BiSbP2Te6 (Cm) (-1.5% biaxial strain in the (100) plane) was studied in rev-vdW-DF2 (remark: doubtful: the gap is so narrow that the bands may be crossed or inverted), where its calculated Eg^dir equals 0.382 eV.
In the lab, unstrained SnO2 (P42/mnm) shows a band gap of 3.6 eV (bulk). Within B3LYP, SnO2 (P4_2/mnm) (cell parameters taken from TiO2) is found to have a calculated Eg^dir of 4.994 eV.
ordered In0.5Ga2.5BP4 (R3m) was studied in GGA-PBEsol (remark: doubtful: the gap is so narrow that the bands may be crossed or inverted), where its calculated Eg^dir equals 0.023 eV.
Within HSE, InAl3BN5 (Cm) is found to have a calculated Eg^dir of 3.498 eV and a directional harmonic mean hole mass ⟨1/mh*⟩⁻¹ of 0.930 mₑ.
HfSn3S6Se2 (P3m1) (+3% biaxial strain in (10-10), no Poisson relaxation) was studied in HSE03, where its calculated Eg^dir equals 1.567 eV.
Within WC, ordered Mg0.25Cd0.25Zn0.5O (Pm) ((010)-plane biaxial strain: -1%) is found to have a calculated Eg^dir of 0.798 eV.
Within PBE0, Ag2SnSe3 (Cmc2_1) ((001)-plane biaxial strain: -1.5%) is found to have a calculated Eg^dir of 1.342 eV.
Within HSE, Cd4Hg2SeTe5 (Cm) (3 GPa) is found to have a calculated Eg^dir of 1.014 eV.
ZnGa2S2TeSe (P1) was studied in WC, where its calculated Eg^dir equals 1.412 eV.
Within HISS, ordered ZnS0.5Se0.25Te0.25 (Pm) ((001)-plane biaxial strain: -0.8%) is found to have a calculated Eg^dir of 2.020 eV.
Within HSE, KHCl2 (P2_1/m) is found to have a calculated Eg^dir of 6.736 eV.
Within HSE, ordered Hf0.5Zr0.5Mo2O8 (C2) (20 GPa) is found to have a calculated Eg^dir of 4.298 eV.
Within HSE, AlTiTaO6 (P4_2nm) is found to have a calculated Eg^dir of 3.621 eV.
Within GW (G0W0@r2SCAN), ordered Sn1.5SiGe0.5N4 (Cm) (2.5 GPa) is found to have a calculated Eg^dir of 2.424 eV.
Within r2SCAN+D4, Ba5Sb2OSe (P4/mmm) is found to have a calculated Eg^dir of 0.896 eV.
Mg3ZnPb2S4Se2 (P1) (+1.5% biaxial strain in the (001) plane, other dimensions held) was studied in TPSSh, where its calculated Eg^dir equals 2.784 eV.
AlO (Imm2) (-3% biaxial strain in the (010) plane) was studied in LDA, where its calculated Eg^dir equals 2.185 eV.
IrSiP (Pmn21) was studied in HSEsol, where its calculated Eg^dir equals 1.165 eV.
Within r²SCAN, ordered Ga0.8Al0.2As0.6Sb0.4 (Imm2) (1 GPa) is found to have a calculated Eg^dir of 0.687 eV.
C7H3F2N (P2_1/m) (6 GPa) was studied in PBEsol0, where its calculated Eg^dir equals 4.760 eV.
AgGaSe2O8 (C2/m) ([001] axis strained uniaxially by +2.4%) was studied in r²SCAN, where its calculated Eg^dir equals 1.809 eV.
ordered Cs0.4Na0.2Li0.4Br (P1) ([100] axis strained uniaxially by -3%) was studied in GW (G0W0@r2SCAN), where its calculated Eg^dir equals 6.853 eV.
C5H10F6N2O4Se2 (P2_1/c) was studied in r2SCAN+D3(BJ), where its calculated Eg^dir equals 4.941 eV.
ordered Ba1.5Sr0.5GeO3 (P-3m1) ((10-10)-plane biaxial strain: +2%) was studied in B1WC, where its calculated Eg^dir equals 3.057 eV.
chalcopyrite ZnSnN2 (I-42d) was studied in B3PW91, where its calculated Eg^dir equals 1.454 eV.
Within HSE06+D3, C10H2Cl2O2S2 (C2/c) is found to have a calculated Eg^dir of 1.804 eV and a directional harmonic mean hole mass ⟨1/mh*⟩⁻¹ of 2.198 mₑ.
ordered Sn0.125Ge0.25Si0.625 (Pmm2) was studied in r²SCAN, where its calculated Eg^dir equals 0.575 eV.
Within HSE06+D3, rhombohedral Sb2Te3 is found to have a calculated Eg^dir of 0.381 eV.
C2N2Te (Cmce) (4.5 GPa) was studied in HLE16, where its calculated Eg^dir equals 2.831 eV.
Within HLE17, ordered PtS1.6Se0.4 (P-3m1) ([1-100] axis strained uniaxially by +2%) is found to have a calculated Eg^dir of 0.848 eV.
GaBN2 (P3m1) was studied in HSE, where its calculated Eg^dir equals 4.745 eV.
When CuAlTe2 (chalcopyrite, I-42d) is measured, the band gap is 2.06 eV (300 K). Within r2SCAN+D3(BJ), CuAlTe2 (Pm) is found to have a calculated Eg^dir of 1.113 eV.